DFT results

| Compound | Symmetry | Theory | Remark | Result |
|---|---|---|---|---|
| Ni7GaSb2 | I4/mmm | r²SCAN | - | formation energy -0.13 eV per atom |
| Ba7 Nb6 O21 | R-3m | r²SCAN | metallic, and in good metals electrons carry most of the heat | bulk over shear modulus 1.91; longitudinal sound speed 6.03 km/s; transverse sound speed 3.35 km/s; mean sound speed 3.73 km/s; Debye temperature 458 K; minimum lattice thermal conductivity 1.2 W/(m K) |
| Ba1 O5 Pd1 Pr2 | P4/mbm | r²SCAN | - | shear modulus 57.7 GPa; Young's modulus 151 GPa; Poisson ratio 0.31; density 7.28 g/cm³; hydrostatic bulk modulus 131 GPa; universal anisotropy index 0.27 |
| Cr2 Ir3 Ru3 | Pm | r²SCAN | - | mean Bader charge (Cr) 1.01 e; mean Bader charge (Ru) -0.05 e; mean Bader charge (Ir) -0.62 e |